Q: What does r²SCAN ΔSCF on r²SCAN+rVV10 geometries give for an F atom (in F4S, which has no bond to the surface; bonded to S; accepting an H bond from N; one of 2 alike) of reacted SF6 (split into F4S (with no bond to the surface) and 2 × F (on Ti)) on NH-terminated TiN(111) (1 ML of NH on the sites of the next N layer) (surface coverage 1.08 nm⁻²) (remark: not checked against measurements; an idealized termination; other products may be lower)?
A: The initial-state part of the F 1s shift (relative to F bonded to S in gaseous SF6, after adding the adsorbate-free surface's work function) is -3.90 eV.